Relaxed structures from a DFT study of Rh(acac)(CO)2 adsorbed on Rh(211) precovered with 4.5 Si per nm²

They can include metastable forms and reference structures, such as a clean host or a free molecule. Learned potentials proposed many of the starting structures, and made any amorphous part.

A slab (C7H7O4Rh121Si8), relaxed in rev-vdW-DF2 with the first 60 atoms held:
147
Lattice="13.4753 0 0 -2.6951 13.2031 0 0 0 27.5" pbc="T T F"
Rh 6.738 0 6
Rh -0.27 1.32 6
Rh 6.199 2.641 6
Rh -0.808 3.961 6
Rh 5.66 5.281 6
Rh -1.347 6.601 6
Rh 5.121 7.922 6
Rh -1.887 9.242 6
Rh 4.582 10.562 6
Rh -2.426 11.883 6
Rh 2.156 0.44 6.778
Rh 8.624 1.76 6.778
Rh 1.617 3.081 6.778
Rh 8.085 4.401 6.778
Rh 1.078 5.721 6.778
Rh 7.546 7.042 6.778
Rh 0.539 8.362 6.778
Rh 7.007 9.682 6.778
Rh 0 11.002 6.778
Rh 6.468 12.323 6.778
Rh 11.05 0.88 7.556
Rh 4.043 2.2 7.556
Rh 10.511 3.521 7.556
Rh 3.504 4.841 7.556
Rh 9.972 6.161 7.556
Rh 2.965 7.482 7.556
Rh 9.433 8.802 7.556
Rh 2.426 10.122 7.556
Rh 8.894 11.443 7.556
Rh 1.887 12.763 7.556
Rh 0 0 8.334
Rh 6.468 1.32 8.334
Rh -0.539 2.641 8.334
Rh 5.929 3.961 8.334
Rh -1.078 5.281 8.334
Rh 5.39 6.601 8.334
Rh -1.617 7.922 8.334
Rh 4.851 9.242 8.334
Rh -2.156 10.562 8.334
Rh 4.312 11.883 8.334
Rh 8.894 0.44 9.112
Rh 1.887 1.76 9.112
Rh 8.355 3.081 9.112
Rh 1.347 4.401 9.112
Rh 7.816 5.721 9.112
Rh 0.808 7.042 9.112
Rh 7.277 8.362 9.112
Rh 0.27 9.682 9.112
Rh 6.738 11.002 9.112
Rh -0.269 12.323 9.112
Rh 4.312 0.88 9.89
Rh 10.78 2.2 9.89
Rh 3.773 3.521 9.89
Rh 10.241 4.841 9.89
Rh 3.234 6.161 9.89
Rh 9.702 7.482 9.89
Rh 2.695 8.802 9.89
Rh 9.163 10.122 9.89
Rh 2.156 11.443 9.89
Rh 8.624 12.763 9.89
Rh 13.186 1.341 10.607
Rh 6.195 2.624 10.593
Rh 12.65 3.961 10.593
Rh 5.646 5.277 10.588
Rh 12.118 6.584 10.615
Rh 5.109 7.924 10.588
Rh 11.577 9.224 10.595
Rh 4.569 10.577 10.597
Rh 11.034 11.88 10.575
Rh 4.024 13.197 10.576
Rh 2.131 0.433 11.435
Rh 8.602 1.76 11.438
Rh -0.032 10.991 11.447
Rh 6.448 12.324 11.444
Rh 1.599 3.096 11.472
Rh 8.067 4.395 11.453
Rh 1.06 5.721 11.466
Rh 7.524 7.04 11.453
Rh 0.518 8.345 11.469
Rh 6.983 9.682 11.452
Rh 11.041 0.913 12.237
Rh 4.023 2.196 12.19
Rh 10.491 3.516 12.211
Rh 3.497 4.838 12.205
Rh 9.941 6.143 12.221
Rh 2.935 7.479 12.213
Rh 9.408 8.795 12.201
Rh 2.4 10.106 12.197
Rh 8.867 11.445 12.208
Rh 1.863 12.749 12.185
Rh 0.008 0.004 12.906
Rh 6.469 1.264 12.932
Rh 5.939 3.942 12.917
Rh 5.381 6.613 12.92
Rh 4.85 9.268 12.932
Rh -2.155 10.558 12.915
Rh 4.301 11.922 12.945
Rh -0.512 2.697 12.96
Rh -1.05 5.227 12.964
Rh -1.584 7.92 12.962
Rh 8.927 0.446 13.742
Rh 1.86 1.742 13.845
Rh 8.256 3.009 13.854
Rh 1.392 4.408 13.902
Rh 7.72 5.727 13.862
Rh 7.21 8.374 13.87
Rh 0.235 9.665 13.877
Rh 6.663 11.02 13.869
Rh -0.352 12.3 13.883
Rh 0.742 7 14.045
Rh 4.312 0.837 14.457
Rh 3.916 3.49 14.549
Rh 10.092 4.861 14.521
Rh 9.719 7.523 14.538
Rh 2.775 8.844 14.548
Rh 9.216 10.147 14.534
Rh 2.138 11.452 14.465
Rh 8.709 12.773 14.537
Rh 10.847 2.191 14.64
Rh 3.403 6.169 14.601
Si 11.833 6.439 14.843
Si 13.121 1.351 14.878
Si 6.103 2.43 14.926
Si 5.612 5.219 14.933
Si 5.038 7.957 14.936
Si 11.454 9.234 14.936
Si 4.404 10.684 14.926
Si 10.942 11.877 14.942
C 1.391 5.205 16.035
C 0.514 6.405 16.08
H 2.428 5.531 16.319
O -0.898 6.107 16.338
Rh 11.585 4.04 16.473
C 9.741 4.776 16.496
C 10.705 2.286 16.642
C 1.161 3.918 16.677
H 3.314 3.518 16.794
O 0.039 3.383 16.951
H 1.984 7.739 16.966
H 0.317 8.374 16.966
H 2.236 2.096 17.066
C 0.923 7.467 17.085
C 2.352 3.176 17.224
O 8.929 5.033 17.306
O 10.316 1.616 17.528
H 0.769 7.071 18.107
H 2.392 3.361 18.313

A slab (C7H7O4Rh121Si8), relaxed in rev-vdW-DF2 with the first 60 atoms held:
147
Lattice="13.4753 0 0 -2.6951 13.2031 0 0 0 27.5" pbc="T T F"
Rh 6.738 0 6
Rh -0.27 1.32 6
Rh 6.199 2.641 6
Rh -0.808 3.961 6
Rh 5.66 5.281 6
Rh -1.347 6.601 6
Rh 5.121 7.922 6
Rh -1.887 9.242 6
Rh 4.582 10.562 6
Rh -2.426 11.883 6
Rh 2.156 0.44 6.778
Rh 8.624 1.76 6.778
Rh 1.617 3.081 6.778
Rh 8.085 4.401 6.778
Rh 1.078 5.721 6.778
Rh 7.546 7.042 6.778
Rh 0.539 8.362 6.778
Rh 7.007 9.682 6.778
Rh 0 11.002 6.778
Rh 6.468 12.323 6.778
Rh 11.05 0.88 7.556
Rh 4.043 2.2 7.556
Rh 10.511 3.521 7.556
Rh 3.504 4.841 7.556
Rh 9.972 6.161 7.556
Rh 2.965 7.482 7.556
Rh 9.433 8.802 7.556
Rh 2.426 10.122 7.556
Rh 8.894 11.443 7.556
Rh 1.887 12.763 7.556
Rh 0 0 8.334
Rh 6.468 1.32 8.334
Rh -0.539 2.641 8.334
Rh 5.929 3.961 8.334
Rh -1.078 5.281 8.334
Rh 5.39 6.601 8.334
Rh -1.617 7.922 8.334
Rh 4.851 9.242 8.334
Rh -2.156 10.562 8.334
Rh 4.312 11.883 8.334
Rh 8.894 0.44 9.112
Rh 1.887 1.76 9.112
Rh 8.355 3.081 9.112
Rh 1.347 4.401 9.112
Rh 7.816 5.721 9.112
Rh 0.808 7.042 9.112
Rh 7.277 8.362 9.112
Rh 0.27 9.682 9.112
Rh 6.738 11.002 9.112
Rh -0.269 12.323 9.112
Rh 4.312 0.88 9.89
Rh 10.78 2.2 9.89
Rh 3.773 3.521 9.89
Rh 10.241 4.841 9.89
Rh 3.234 6.161 9.89
Rh 9.702 7.482 9.89
Rh 2.695 8.802 9.89
Rh 9.163 10.122 9.89
Rh 2.156 11.443 9.89
Rh 8.624 12.763 9.89
Rh 13.184 1.333 10.596
Rh 6.19 2.622 10.599
Rh 12.647 3.959 10.576
Rh 5.638 5.29 10.603
Rh 12.118 6.585 10.603
Rh 5.103 7.934 10.622
Rh 11.58 9.232 10.59
Rh 4.569 10.565 10.624
Rh 11.035 11.88 10.581
Rh 4.026 13.185 10.597
Rh 2.126 0.435 11.441
Rh 8.59 1.754 11.429
Rh 1.592 3.077 11.433
Rh 8.053 4.393 11.44
Rh 1.053 5.72 11.435
Rh 0.524 8.355 11.45
Rh 6.442 12.301 11.443
Rh 7.517 7.047 11.472
Rh 6.985 9.673 11.453
Rh -0.027 10.996 11.45
Rh 11.036 0.874 12.182
Rh 4.018 2.202 12.194
Rh 10.476 3.519 12.189
Rh 3.497 4.842 12.199
Rh 9.938 6.157 12.211
Rh 2.944 7.479 12.21
Rh 9.418 8.792 12.213
Rh 2.411 10.119 12.189
Rh 8.88 11.435 12.207
Rh 1.87 12.768 12.174
Rh 13.467 0.028 12.908
Rh 6.466 1.272 12.95
Rh -0.547 2.682 12.937
Rh 5.938 3.947 12.932
Rh 12.401 5.23 12.933
Rh 11.854 7.895 12.926
Rh 11.31 10.559 12.906
Rh 5.409 6.624 12.991
Rh 4.888 9.268 13.049
Rh 4.33 11.934 13.023
Rh 8.936 0.438 13.745
Rh 1.365 4.399 13.731
Rh 7.778 5.656 13.832
Rh 6.763 11.018 13.801
Rh 1.81 1.771 13.874
Rh 8.27 3.022 13.877
Rh 0.732 6.988 13.874
Rh 0.174 9.658 13.879
Rh -0.4 12.328 13.884
Rh 7.347 8.332 13.964
Rh 1.994 11.454 14.421
Rh 4.272 0.86 14.458
Rh 10.778 2.212 14.46
Rh 3.835 3.513 14.537
Rh 10.255 4.783 14.465
Rh 2.629 8.819 14.527
Rh 8.718 12.818 14.54
Rh 3.263 6.157 14.561
Rh 9.307 10.166 14.588
Rh 9.922 7.458 14.677
Si 13.047 1.445 14.921
Si 6.051 2.475 14.912
Si 5.533 5.205 14.94
Si 12.067 6.384 14.926
Si 11.534 9.209 14.933
Si 4.111 10.664 14.934
Si 10.943 11.915 14.941
Si 4.789 7.9 15.015
C 7.718 7.956 15.862
Rh 6.242 9.081 16.401
O 8.568 7.356 16.493
O 4.799 10.88 16.522
H 3.253 13.065 16.522
O 7.654 10.585 17.253
C 4.928 11.984 17.294
C 3.672 12.752 17.5
H 11.412 0.207 17.712
C 7.416 11.71 17.753
C 6.119 12.341 17.858
C 5.704 8.174 17.958
H 2.912 12.103 17.965
H 6.53 0.436 18.122
H 9.494 11.89 18.262
C 8.579 12.49 18.305
H 8.79 0.055 18.449
O 5.42 7.491 18.842
H 8.376 12.8 19.342

A slab (C7H7O4Rh121Si8), relaxed in rev-vdW-DF2 with the first 60 atoms held:
147
Lattice="13.4753 0 0 -2.6951 13.2031 0 0 0 27.5" pbc="T T F"
Rh 6.738 0 6
Rh -0.27 1.32 6
Rh 6.199 2.641 6
Rh -0.808 3.961 6
Rh 5.66 5.281 6
Rh -1.347 6.601 6
Rh 5.121 7.922 6
Rh -1.887 9.242 6
Rh 4.582 10.562 6
Rh -2.426 11.883 6
Rh 2.156 0.44 6.778
Rh 8.624 1.76 6.778
Rh 1.617 3.081 6.778
Rh 8.085 4.401 6.778
Rh 1.078 5.721 6.778
Rh 7.546 7.042 6.778
Rh 0.539 8.362 6.778
Rh 7.007 9.682 6.778
Rh 0 11.002 6.778
Rh 6.468 12.323 6.778
Rh 11.05 0.88 7.556
Rh 4.043 2.2 7.556
Rh 10.511 3.521 7.556
Rh 3.504 4.841 7.556
Rh 9.972 6.161 7.556
Rh 2.965 7.482 7.556
Rh 9.433 8.802 7.556
Rh 2.426 10.122 7.556
Rh 8.894 11.443 7.556
Rh 1.887 12.763 7.556
Rh 0 0 8.334
Rh 6.468 1.32 8.334
Rh -0.539 2.641 8.334
Rh 5.929 3.961 8.334
Rh -1.078 5.281 8.334
Rh 5.39 6.601 8.334
Rh -1.617 7.922 8.334
Rh 4.851 9.242 8.334
Rh -2.156 10.562 8.334
Rh 4.312 11.883 8.334
Rh 8.894 0.44 9.112
Rh 1.887 1.76 9.112
Rh 8.355 3.081 9.112
Rh 1.347 4.401 9.112
Rh 7.816 5.721 9.112
Rh 0.808 7.042 9.112
Rh 7.277 8.362 9.112
Rh 0.27 9.682 9.112
Rh 6.738 11.002 9.112
Rh -0.269 12.323 9.112
Rh 4.312 0.88 9.89
Rh 10.78 2.2 9.89
Rh 3.773 3.521 9.89
Rh 10.241 4.841 9.89
Rh 3.234 6.161 9.89
Rh 9.702 7.482 9.89
Rh 2.695 8.802 9.89
Rh 9.163 10.122 9.89
Rh 2.156 11.443 9.89
Rh 8.624 12.763 9.89
Rh 13.185 1.336 10.601
Rh 6.187 2.624 10.595
Rh 12.642 3.974 10.599
Rh 5.641 5.275 10.584
Rh 12.115 6.597 10.629
Rh 5.106 7.924 10.585
Rh 11.576 9.223 10.62
Rh 4.57 10.575 10.6
Rh 11.038 11.868 10.602
Rh 4.023 13.199 10.576
Rh 2.123 0.433 11.437
Rh 8.585 1.756 11.431
Rh 1.588 3.075 11.43
Rh 1.049 5.731 11.442
Rh 6.452 12.314 11.429
Rh 8.056 4.395 11.453
Rh 7.524 7.037 11.454
Rh 0.513 8.364 11.451
Rh 6.99 9.677 11.453
Rh -0.033 10.984 11.467
Rh 11.044 0.871 12.184
Rh 4.003 2.192 12.199
Rh 10.494 3.513 12.172
Rh 3.492 4.842 12.196
Rh 9.957 6.156 12.191
Rh 2.951 7.493 12.206
Rh 9.416 8.799 12.208
Rh 2.407 10.117 12.203
Rh 8.876 11.434 12.209
Rh 1.857 12.751 12.2
Rh 0.001 0.022 12.93
Rh 6.449 1.262 12.931
Rh 5.917 3.937 12.914
Rh 5.399 6.605 12.908
Rh 4.86 9.267 12.925
Rh 4.304 11.925 12.932
Rh -0.541 2.689 12.954
Rh -1.037 5.243 13.03
Rh -2.146 10.537 12.988
Rh -1.569 7.913 13.063
Rh 8.911 0.441 13.728
Rh 1.385 4.417 13.742
Rh 0.851 7.032 13.792
Rh -0.359 12.348 13.821
Rh 1.816 1.785 13.887
Rh 8.213 2.996 13.895
Rh 7.706 5.681 13.897
Rh 7.199 8.356 13.883
Rh 6.671 11.018 13.863
Rh 0.318 9.719 13.983
Rh 10.754 2.209 14.448
Rh 10.086 4.753 14.421
Rh 4.279 0.885 14.467
Rh 3.846 3.525 14.547
Rh 3.347 6.178 14.541
Rh 9.638 7.434 14.526
Rh 2.243 11.528 14.522
Rh 8.682 12.799 14.539
Rh 2.848 8.842 14.579
Rh 9.168 10.132 14.562
Si 13.021 1.421 14.917
Si 6.052 2.457 14.921
Si 5.556 5.219 14.938
Si 11.713 6.316 14.932
Si 5.049 7.917 14.941
Si 4.474 10.692 14.92
Si 10.892 11.901 14.932
Si 11.257 9.133 15.021
C 0.502 10.248 15.883
Rh -0.427 8.647 16.427
H 11.875 3.795 16.541
O -1.025 6.416 16.506
O 1.072 11.139 16.479
C -0.502 5.461 17.31
O 1.464 7.806 17.264
C 12.108 4.27 17.516
H 3.543 5.64 17.689
C 1.678 6.681 17.775
H 11.141 4.581 17.943
C 0.722 5.603 17.897
C -1.287 9.257 17.983
H 12.583 3.531 18.171
C 3.057 6.41 18.314
H 3.66 7.324 18.293
H 1.044 4.76 18.509
O -1.822 9.772 18.865
H 3.003 6.01 19.338

A slab (C7H7O4Rh121Si8), relaxed in rev-vdW-DF2 with the first 60 atoms held:
147
Lattice="13.4753 0 0 -2.6951 13.2031 0 0 0 27.5" pbc="T T F"
Rh 6.738 0 6
Rh -0.27 1.32 6
Rh 6.199 2.641 6
Rh -0.808 3.961 6
Rh 5.66 5.281 6
Rh -1.347 6.601 6
Rh 5.121 7.922 6
Rh -1.887 9.242 6
Rh 4.582 10.562 6
Rh -2.426 11.883 6
Rh 2.156 0.44 6.778
Rh 8.624 1.76 6.778
Rh 1.617 3.081 6.778
Rh 8.085 4.401 6.778
Rh 1.078 5.721 6.778
Rh 7.546 7.042 6.778
Rh 0.539 8.362 6.778
Rh 7.007 9.682 6.778
Rh 0 11.002 6.778
Rh 6.468 12.323 6.778
Rh 11.05 0.88 7.556
Rh 4.043 2.2 7.556
Rh 10.511 3.521 7.556
Rh 3.504 4.841 7.556
Rh 9.972 6.161 7.556
Rh 2.965 7.482 7.556
Rh 9.433 8.802 7.556
Rh 2.426 10.122 7.556
Rh 8.894 11.443 7.556
Rh 1.887 12.763 7.556
Rh 0 0 8.334
Rh 6.468 1.32 8.334
Rh -0.539 2.641 8.334
Rh 5.929 3.961 8.334
Rh -1.078 5.281 8.334
Rh 5.39 6.601 8.334
Rh -1.617 7.922 8.334
Rh 4.851 9.242 8.334
Rh -2.156 10.562 8.334
Rh 4.312 11.883 8.334
Rh 8.894 0.44 9.112
Rh 1.887 1.76 9.112
Rh 8.355 3.081 9.112
Rh 1.347 4.401 9.112
Rh 7.816 5.721 9.112
Rh 0.808 7.042 9.112
Rh 7.277 8.362 9.112
Rh 0.27 9.682 9.112
Rh 6.738 11.002 9.112
Rh -0.269 12.323 9.112
Rh 4.312 0.88 9.89
Rh 10.78 2.2 9.89
Rh 3.773 3.521 9.89
Rh 10.241 4.841 9.89
Rh 3.234 6.161 9.89
Rh 9.702 7.482 9.89
Rh 2.695 8.802 9.89
Rh 9.163 10.122 9.89
Rh 2.156 11.443 9.89
Rh 8.624 12.763 9.89
Rh 13.186 1.332 10.601
Rh 6.195 2.626 10.604
Rh 12.647 3.956 10.59
Rh 5.643 5.274 10.592
Rh 12.118 6.584 10.597
Rh 5.112 7.923 10.588
Rh 11.578 9.228 10.595
Rh 4.568 10.573 10.601
Rh 11.035 11.891 10.596
Rh 4.023 13.196 10.58
Rh 8.598 1.758 11.431
Rh 1.594 3.079 11.441
Rh 8.065 4.396 11.45
Rh 1.049 5.718 11.44
Rh 0.519 8.355 11.443
Rh -0.03 10.996 11.447
Rh 6.448 12.313 11.437
Rh 2.132 0.447 11.461
Rh 7.524 7.036 11.455
Rh 6.99 9.678 11.455
Rh 11.039 0.894 12.223
Rh 4.015 2.195 12.204
Rh 10.496 3.524 12.199
Rh 3.494 4.842 12.193
Rh 9.949 6.138 12.236
Rh 2.947 7.479 12.215
Rh 9.414 8.786 12.219
Rh 2.402 10.109 12.199
Rh 8.872 11.437 12.219
Rh 1.861 12.761 12.204
Rh 0.012 0.011 12.922
Rh 6.463 1.272 12.941
Rh 5.911 3.947 12.944
Rh 5.403 6.606 12.929
Rh -1.599 7.909 12.929
Rh 4.866 9.261 12.941
Rh 11.32 10.549 12.924
Rh -0.548 2.679 12.956
Rh 12.403 5.237 12.953
Rh 4.309 11.924 12.955
Rh 8.902 0.428 13.728
Rh 1.368 4.443 13.714
Rh 8.251 3.039 13.842
Rh 7.752 5.714 13.877
Rh 0.763 7.018 13.853
Rh 7.239 8.36 13.88
Rh 0.226 9.655 13.886
Rh 6.683 11.014 13.873
Rh -0.346 12.283 13.855
Rh 1.788 1.74 14.025
Rh 4.346 0.825 14.519
Rh 10.71 2.187 14.535
Rh 10.186 4.835 14.536
Rh 9.839 7.476 14.547
Rh 2.765 8.832 14.541
Rh 2.142 11.437 14.466
Rh 3.339 6.186 14.564
Rh 9.237 10.131 14.552
Rh 8.755 12.812 14.559
Rh 3.873 3.533 14.71
Si 6.107 2.476 14.912
Si 5.024 7.936 14.942
Si 11.503 9.195 14.943
Si 4.408 10.667 14.924
Si 10.949 11.87 14.941
Si 13.039 1.493 14.953
Si 5.587 5.248 14.95
Si 12.163 6.357 14.962
C 2.888 1.987 15.829
Rh 1.5 3.477 16.066
O 12.829 2.328 16.458
C 11.394 2.371 16.538
C 10.627 3.6 16.548
C 10.882 5.022 16.546
O 12.192 5.552 16.469
O 3.199 1.28 16.765
H 9.621 3.398 16.93
H 9.973 6.912 17.081
H 11.297 0.298 17.154
C 1.925 4.884 17.211
H 9.794 1.218 17.445
H 8.95 5.489 17.433
C 9.982 5.863 17.425
C 10.89 1.278 17.455
O 2.261 5.735 17.916
H 11.232 1.484 18.485
H 10.382 5.857 18.456

A slab (C7H7O4Rh121Si8), relaxed in rev-vdW-DF2 with the first 60 atoms held:
147
Lattice="13.4753 0 0 -2.6951 13.2031 0 0 0 27.5" pbc="T T F"
Rh 6.738 0 6
Rh -0.27 1.32 6
Rh 6.199 2.641 6
Rh -0.808 3.961 6
Rh 5.66 5.281 6
Rh -1.347 6.601 6
Rh 5.121 7.922 6
Rh -1.887 9.242 6
Rh 4.582 10.562 6
Rh -2.426 11.883 6
Rh 2.156 0.44 6.778
Rh 8.624 1.76 6.778
Rh 1.617 3.081 6.778
Rh 8.085 4.401 6.778
Rh 1.078 5.721 6.778
Rh 7.546 7.042 6.778
Rh 0.539 8.362 6.778
Rh 7.007 9.682 6.778
Rh 0 11.002 6.778
Rh 6.468 12.323 6.778
Rh 11.05 0.88 7.556
Rh 4.043 2.2 7.556
Rh 10.511 3.521 7.556
Rh 3.504 4.841 7.556
Rh 9.972 6.161 7.556
Rh 2.965 7.482 7.556
Rh 9.433 8.802 7.556
Rh 2.426 10.122 7.556
Rh 8.894 11.443 7.556
Rh 1.887 12.763 7.556
Rh 0 0 8.334
Rh 6.468 1.32 8.334
Rh -0.539 2.641 8.334
Rh 5.929 3.961 8.334
Rh -1.078 5.281 8.334
Rh 5.39 6.601 8.334
Rh -1.617 7.922 8.334
Rh 4.851 9.242 8.334
Rh -2.156 10.562 8.334
Rh 4.312 11.883 8.334
Rh 8.894 0.44 9.112
Rh 1.887 1.76 9.112
Rh 8.355 3.081 9.112
Rh 1.347 4.401 9.112
Rh 7.816 5.721 9.112
Rh 0.808 7.042 9.112
Rh 7.277 8.362 9.112
Rh 0.27 9.682 9.112
Rh 6.738 11.002 9.112
Rh -0.269 12.323 9.112
Rh 4.312 0.88 9.89
Rh 10.78 2.2 9.89
Rh 3.773 3.521 9.89
Rh 10.241 4.841 9.89
Rh 3.234 6.161 9.89
Rh 9.702 7.482 9.89
Rh 2.695 8.802 9.89
Rh 9.163 10.122 9.89
Rh 2.156 11.443 9.89
Rh 8.624 12.763 9.89
Rh 13.187 1.339 10.625
Rh 6.189 2.625 10.604
Rh 12.65 3.949 10.61
Rh 5.647 5.274 10.587
Rh 12.121 6.576 10.605
Rh 5.111 7.926 10.583
Rh 11.573 9.23 10.581
Rh 4.569 10.577 10.598
Rh 11.029 11.895 10.6
Rh 4.023 13.2 10.579
Rh 2.127 0.442 11.448
Rh 8.598 1.758 11.434
Rh 8.064 4.396 11.45
Rh 7.52 7.037 11.45
Rh 0.514 8.355 11.439
Rh -0.034 10.993 11.435
Rh 6.448 12.318 11.44
Rh 1.596 3.072 11.467
Rh 1.046 5.706 11.454
Rh 6.986 9.682 11.452
Rh 11.05 0.88 12.191
Rh 4.021 2.199 12.205
Rh 10.489 3.517 12.205
Rh 3.502 4.842 12.194
Rh 9.943 6.158 12.19
Rh 2.941 7.478 12.207
Rh 9.408 8.791 12.202
Rh 2.399 10.11 12.19
Rh 8.871 11.437 12.213
Rh 1.864 12.757 12.188
Rh 6.471 1.277 12.932
Rh 5.896 3.95 12.947
Rh 5.399 6.611 12.907
Rh -1.605 7.911 12.927
Rh 4.858 9.266 12.93
Rh 11.32 10.541 12.91
Rh 4.306 11.925 12.944
Rh 0.02 0.047 12.984
Rh -0.517 2.683 13.042
Rh 12.404 5.24 12.998
Rh 8.917 0.45 13.733
Rh 1.425 4.422 13.741
Rh 0.772 7.047 13.818
Rh -0.339 12.28 13.812
Rh 8.231 3.033 13.851
Rh 7.752 5.719 13.856
Rh 7.218 8.357 13.864
Rh 0.222 9.66 13.889
Rh 6.666 11.017 13.875
Rh 1.942 1.704 13.977
Rh 4.39 0.824 14.489
Rh 10.111 4.835 14.54
Rh 2.765 8.842 14.534
Rh 9.201 10.109 14.536
Rh 2.148 11.44 14.457
Rh 10.75 2.212 14.583
Rh 3.38 6.231 14.552
Rh 9.8 7.477 14.556
Rh 8.674 12.799 14.554
Rh 3.817 3.528 14.788
Si 6.081 2.486 14.915
Si 5.596 5.243 14.93
Si 12.002 6.484 14.938
Si 5.045 7.966 14.941
Si 11.491 9.199 14.947
Si 4.408 10.676 14.922
Si 10.856 11.811 14.883
Si 12.949 1.406 15.013
Rh 12.392 4.333 15.842
O 1.095 4.439 15.769
C 1.85 1.568 16.096
C 10.417 3.495 16.105
O 0.431 1.641 16.381
C 2.645 2.765 16.5
C 2.194 4.104 16.453
H -0.744 12.617 16.532
H 3.51 0.266 16.673
C 2.415 0.361 16.833
H 2.683 6.139 16.997
O 9.818 3.342 17.125
H 3.422 2.565 17.247
C 2.647 5.132 17.453
C 12.316 4.814 17.631
H 2.245 0.505 17.916
H 3.628 4.89 17.878
H 1.902 5.174 18.268
O 12.26 5.156 18.73
